Simulation summary

the reaction Ti(NH)Br2* → TiNBr2* + H* on N/Ti-terminated TiN(100); RPBE//rev-vdW-DF2 (remark: this method puts whole depositions too far uphill); reaction energy relative to isolated adsorbed species, without coadsorbate interactions 0.69 eV
MgCl2(10-14), reaction Mg* + 2 Cl* + Hacac(g) → Mg vacancy + MgCl(acac)(g) + HCl(g) at a top Mg atom (originally bonded to 5 Cl), 1.56 nm² cell; HSE06-D3(BJ)//r2SCAN+rVV10 (remark: r2SCAN+rVV10 missed its lab check on which materials etch); overall reaction energy per removed atom 2.82 eV
wurtzite GaN co-doped with Li (4.17% of cation sites) and Si (8.33% of cation sites), stress-free, one quasi-random Ga42Si4Li2N48 cell; LDA (remark: not checked against measurements); thickness-extensional coupling factor squared, k_t² 1.8 %
TaNF3 adsorbed on the N-terminated (10-11) surface of ε-TaN; rev-vdW-DF2 (remark: this method missed its lab check); formation energy relative to Ta(s), HF(g), NH3(g) and H2(g) -7.17 eV
unsupported 6-cation-layer (001) slab cleaved from ferroelectric o-ZrO2 (Pca21), polar axis c, 1×2 cell, with 2 × (OH⁻ added on the positive face and H⁺ added on the negative face), doped with 2 Al for Zr and 1 O vacancy per 53 Å² cell, dopants in the middle layers; LDA on r2SCAN+rVV10 geometries (remark: not checked against measurements; the doped film is only metastable; sensitive to the arrangement of H; its sign can depend on which middle layer the dopants took); dopant-induced shift in the vacuum-level step ΔE_vac (P+ surface minus P− surface) 0.25 eV
IGZO (InGaZnO4) [No. 10], (Ga_Zn + Li_Zn) complex, Ga and Zn ordered in rows, charge 0, atom: Li with 5 O at 1.93 to 2.46 Å, part of the defect; HSE06 ΔSCF on r2SCAN geometries (remark: such values missed their lab check, which had only other elements); Li 1s core-level binding energy shift relative to substitutional Li on the Zn site in charge state -1 0.42 eV
α-quartz SiO2(0001) with 9.7 geminal silanols per nm², band of the O-H stretch of hydrogen-bonded OH bonded to Si (the higher in wavenumber of 2 such; 7 modes per cell), 1.4 nm² cell; PBEsol (remark: not checked against measurements); integrated IR absorption intensity per cell, polarised along the surface normal 0.1 km/mol
hexagonal GaN (P63mc) with Ge substituting for 2.78% of the N atoms (1.2×10²¹ cm⁻³), periodic array of neutral dopants, at the undoped r2SCAN lattice, no spin-orbit coupling; HSE06 on r2SCAN geometries (remark: not checked against measurements); calculated mean energy of the lowest minority-spin impurity band in the gap (above the valence band edge) 1.05 eV; calculated bottom of the lowest minority-spin impurity band in the gap (above the valence band edge) 0.98 eV; calculated top of the lowest minority-spin impurity band in the gap (above the valence band edge) 1.08 eV; filling of the lowest minority-spin dopant-induced band in the energy gap 100 %; share on Ge of the lowest minority-spin impurity band in the gap 30 %; share of the lowest minority-spin intragap impurity band carried by the host atoms adjacent to the Ge dopant 25 %